Compound, Case, Method, Remark, Result
Mo(CO)₆(g) + 3 H₂O₂(g) → Mo(s) + 3 CO₂(g) + 3 CO(g) + 3 H₂O(g), -, rev-vdW-DF2, "this method missed its lab check, putting depositions too far uphill", "electronic contribution to the reaction energy -7.55 eV; free energy of reaction, ΔGr, at 200 °C and a partial pressure of 1 bar for each gas -10.85 eV; free energy of reaction, ΔGr, at 300 °C and a partial pressure of 1 bar for each gas -11.50 eV; free energy of reaction, ΔGr, at 400 °C and a partial pressure of 1 bar for each gas -12.13 eV"
slab of Si(111) whose top-layer atoms are each capped with one H, "etch step (*Si)GeH2(OH) → *SiH + GeH(OH)(g) (GeH(OH) leaving), lateral cell size: 1.15 nm²", rev-vdW-DF2//r²SCAN+rVV10, r2SCAN+rVV10 missed its lab check on barriers, "activation energy barrier 1.35 eV; Ea,rev (from adsorbed products) 0.43 eV; overall energy barrier (largest increase from any state to a subsequent one, including desorption) 1.35 eV"
gaseous Ge(CH2tBu)Cl3⁻, "doublet, anion of: trichloro(neopentyl)germane", ωB97X-D3(BJ), -, ∠(Cl–Ge–Cl)_max 154 degrees
"Si₃N₄(0001) (β phase, NH₂: 6.0 nm⁻², NH: 6.0 nm⁻²)", "surface N atom (bonded to 2 Si, and to Zr of the adsorbate; 1.4 Å below the adsorbate-free surface's top heavy atom) beside the adsorbed product of the step N-H* + ZrCl4 → N-ZrCl3* + HCl, surface coverage 0.67 nm⁻²", r²SCAN ΔSCF on r²SCAN+rVV10 geometries, "its lab check passed, but had no case like this; the product may have lower forms", "N 1s binding energy (referenced to the vacuum level of the adsorbate-free surface, calibrated to one measured line) 399.91 eV; N 1s chemical shift referenced to the substrate's own N 1s line -0.51 eV; N 1s CLS in the initial-state approximation, relative to the substrate peak -0.25 eV; final-state component of the N 1s CLS (referenced to the substrate line) -0.26 eV"